Computed values

Q: What does r²SCAN give for Sr2Rh3PtAs4 [P-4m2, tetragonal]?
A: The reflectance (450 nm) is 39 %, the reflectance (550 nm) is 46 %, the reflectance (633 nm) is 49 % and the reflectance (650 nm) is 51 %.

Q: What does r²SCAN give for Sr3Al2Ge4 [C2/m, monoclinic]?
A: The reflectance (450 nm) is 42 %, the reflectance (550 nm) is 39 %, the reflectance (633 nm) is 38 % and the reflectance (650 nm) is 38 %.

Q: What does r²SCAN give for MgAg3 [P63/mmc]?
A: The reflectance (450 nm) is 89 %, the reflectance (550 nm) is 91 %, the reflectance (633 nm) is 93 % and the reflectance (650 nm) is 93 %.

Q: What does r²SCAN give for TiZn2In [P4/mmm]?
A: The reflectance (450 nm) is 36 %, the reflectance (550 nm) is 50 %, the reflectance (633 nm) is 52 % and the reflectance (650 nm) is 52 %.

Q: What does r²SCAN give for Pd3Au3Ga2 [P-62m, hexagonal]?
A: The reflectance (450 nm) is 50 %, the reflectance (550 nm) is 46 %, the reflectance (633 nm) is 56 % and the reflectance (650 nm) is 59 %.

Task: estimate the r²SCAN result for SrLaN4 [C2, monoclinic].
Answer: reflectance (450 nm) 36 %, reflectance (550 nm) 56 %, reflectance (633 nm) 63 % and reflectance (650 nm) 63 %

Task: estimate the r²SCAN result for NiCu4Zn3 [C2/m, monoclinic].
Answer: reflectance (450 nm) 64 %, reflectance (550 nm) 71 %, reflectance (633 nm) 72 % and reflectance (650 nm) 73 %

Q: What does r²SCAN give for Ca3MgGa [Cmcm, orthorhombic]?
A: The reflectance (450 nm) is 51 %, the reflectance (550 nm) is 56 %, the reflectance (633 nm) is 63 % and the reflectance (650 nm) is 65 %.